| Compound | Space group | Case | Functional | Result |
|---|---|---|---|---|
| vacancy-ordered double perovskite rubidium hexabromostannate | - | -0.75% biaxial strain in the (001) plane | DFT (PBEsol) | energy relative to the unstrained cell 0.268 meV/atom; mean in-plane stress, positive in tension -0.148 GPa |
| Zn$_2$NCl | No. 160 | -1% biaxial strain in the (0001) plane | PBE+D3 | energy relative to the unstrained cell 2.108 meV/atom; mean in-plane stress, positive in tension -2.026 GPa |
| Zn$_3$In$_2$S$_6$ | No. 156 | +2.4% biaxial strain in the (0001) plane | PBE+D3 | energy relative to the unstrained cell 8.284 meV/atom; mean in-plane stress, positive in tension 2.373 GPa |
| Ba2ZrSnO6 | P4/mmm | -2.4% biaxial strain in the (110) plane | rigid-ion Morse (force field) | energy relative to the unstrained cell 20.04 meV/atom; mean in-plane stress, positive in tension -9.809 GPa |
| In$_3$PAsSb | No. 156 | +1.5% shear strain between [1-100] and [0001] | DFT (PBEsol) | energy relative to the unstrained cell 0.444 meV/atom; shear stress 0.327 GPa |
| SnCO$_4$ | No. 82 | -2.4% biaxial strain in the (001) plane | PET-OMAD-S (machine-learned potential) | energy relative to the unstrained cell 1.635 meV/atom; mean in-plane stress, positive in tension -0.873 GPa |
| Hf$_4$Co$_7$Ge$_6$ | No. 229 | +4.5% shear strain between [110] and [001] | SevenNet-l3i5 (machine-learned potential) | energy relative to the unstrained cell 5.237 meV/atom; shear stress 2.642 GPa |
| Sn$_2$S$_3$Se | No. 156 | +1.5% biaxial strain in the (0001) plane, other dimensions held | PBE+D3(BJ) | energy relative to the unstrained cell 4.688 meV/atom; mean in-plane stress, positive in tension 2.079 GPa |
| La5YO9 | P3m1 | +1.2% biaxial strain in the (0001) plane | DFT (PBE) | energy relative to the unstrained cell 3.110 meV/atom; mean in-plane stress, positive in tension 2.623 GPa |
| Hg$_2$GeSe$_4$ | No. 82 | +1.5% biaxial strain in the (100) plane, other dimensions held | r2SCAN meta-GGA | energy relative to the unstrained cell 2.356 meV/atom; mean in-plane stress, positive in tension 0.981 GPa |
| SnSiO4 | P63 | -3% biaxial strain in the (0001) plane | MACE-MPA-0 (machine-learned potential) | energy relative to the unstrained cell 5.378 meV/atom; mean in-plane stress, positive in tension -1.507 GPa |
| Ge$_2$As$_2$Te$_5$ | No. 164 | -1.2% biaxial strain in the (0001) plane | rVV10 | energy relative to the unstrained cell 2.160 meV/atom; mean in-plane stress, positive in tension -1.018 GPa |